## surface-hydroxylated (0001) α-Al2O3 (areal density of bridging OH = 15.3 nm⁻²), O atom (in C5O5W; bonded to C; 2.8 Å above the adsorbate-free surface's top heavy atom; one of 4 alike) of the adsorbed product of the step W(CO)6 → W(CO)5* + CO, adsorbed at a surface density of 0.73 × 10¹⁴ per cm²
r²SCAN on r²SCAN+rVV10 geometries results
remark: the product may have lower forms
O Bader charge (ground state): -1.15 e
atoms-in-molecules (AIM) charge on O with the core vacancy present and its charge counted: -0.70 e
gain in QTAIM electron population of the adsorbate due to the core hole (exaggerates the charge transfer): 0.13
initial-state O 1s CLS range over like atoms (max − min): 0.20 eV